An N atom (in a molecule with no bond to the surface; bonded to 2 C and Zr; accepting an H bond from N; one of 4 alike) of intact adsorbed Zr(NEtMe)4 on β-Si₃N₄ (0001) facet functionalized with NH₂ at 6.0/nm² and NH at 6.0/nm² (coverage 0.67 per nm²) was studied in HSE06 ΔSCF on r²SCAN+rVV10 geometries (remark: its lab check passed, but had no case like this), where its N 1s core ionization energy (relative to the vacuum level of the surface with no adsorbate, calibrated using one experimental peak) equals 402.04 eV and its N 1s binding energy shift relative to the substrate peak equals 1.61 eV.